optB88-vdW gives Pb substituting for In in D019 Ti3In (P63/mmc) (1 in 6) a density of states within about 0.4 eV of the Fermi level of 1.277 states/eV per atom.